Computed values

Mg2SSe3Zn2 in #156, P_S, 1 in every 4 substituted by SevenNet-l3i5 (machine-learned potential) -> substitution energy E_sub 2.28 eV
AsB2In2P3 in #6, Ge_In (next to 1 As and 3 P), 1 in every 8 substituted by DFT-r2SCAN (remark: doubtful: it includes the strain energy of another functional's geometry) -> substitution energy E_sub 0.08 eV
Nb2S5Se3W2 in #156, Bi_S (site 1 of 5), 1 in every 15 substituted by DFT-r2SCAN (remark: doubtful: it includes the strain energy of another functional's geometry) -> substitution energy E_sub 2.17 eV
CdTe2Zn in #156, Sb_Cd (site 3 of 3), 1 in every 12 substituted by DFT-PBEsol -> substitution energy E_sub 2.29 eV